PET-OMat-S (machine-learned potential) gives tetragonal Pt5Li in P4/mmm a bulk modulus K of 120 GPa.
PET-MAD-S 1.6 (machine-learned potential) predicts that Sr2Sc in R-3m has a bulk modulus K of 17 GPa.
PBEsol gives monoclinic Si3CO8 in C2 a bulk modulus K of 32 GPa.
MACE-MPA-0 (machine-learned potential) gives Sr8Sb3As in Amm2 a bulk modulus K of 28 GPa.
PBEsol gives TaRu5Al4 in P4/mmm a bulk modulus K of 228 GPa.
r2SCAN predicts that Ru4HfSi3 in Im-3m has a bulk modulus K of 264 GPa.
rVV10 predicts that trigonal Hf2ZrSe4Te2 in P3m1 has a bulk modulus K of 32 GPa.
SevenNet-0 (machine-learned potential) gives monoclinic Zn2Sn2P3Sb in C2 a bulk modulus K of 56 GPa.